Within HSE06 with spin–orbit coupling, electrons in Al10O19Si2 (Pm) is found to have a Seebeck coefficient at 300 K (doping 1e+18 per cm³) of -431 μV/K, a Seebeck coefficient at 300 K (doping 1e+19 per cm³) of -239 μV/K and a Seebeck coefficient at 300 K (doping 1e+20 per cm³) of -81 μV/K. Within HSE06 with spin–orbit coupling, electrons in NASICON-type LTP (remark: The electrons are so heavy that they may hop rather than move in bands, which the calculation assumes) is found to have a Seebeck coefficient at 300 K (doping 1e+18 per cm³) of -759 μV/K, a Seebeck coefficient at 300 K (doping 1e+19 per cm³) of -561 μV/K, a Seebeck coefficient at 300 K (doping 1e+20 per cm³) of -362 μV/K and a Seebeck coefficient at 300 K (doping 1e+21 per cm³) of -160 μV/K. Electrons in Ca2NO3P (Pnma) was studied in HSE06 with spin–orbit coupling, where its Seebeck coefficient at 300 K (doping 1e+18 per cm³) equals -422 μV/K, its Seebeck coefficient at 300 K (doping 1e+19 per cm³) equals -228 μV/K, its Seebeck coefficient at 300 K (doping 1e+20 per cm³) equals -80 μV/K and its Seebeck coefficient at 300 K (doping 1e+21 per cm³) equals -40 μV/K. Holes in SSb2Se2 (R-3m) was studied in r2SCAN with spin–orbit coupling (remark: The undoped crystal's own electrons and holes change the coefficient by 10 μV/K or more up to 10¹⁸ per cm³ at 300 K, up to 10¹⁹ at 600 K and up to 10¹⁹ at 900 K, and the second set's often at heavier doping and lower temperature too. Those values hang on the gap, and on giving electrons and holes the same relaxation time. r2SCAN usually makes a gap too narrow. HSE06 gives these bands a gap of 0.18 eV), where its Seebeck coefficient at 300 K (doping 1e+18 per cm³) equals 160 μV/K, its Seebeck coefficient at 300 K (doping 1e+19 per cm³) equals 115 μV/K, its Seebeck coefficient at 300 K (doping 1e+20 per cm³) equals 110 μV/K and its Seebeck coefficient at 300 K (doping 1e+21 per cm³) equals 43 μV/K.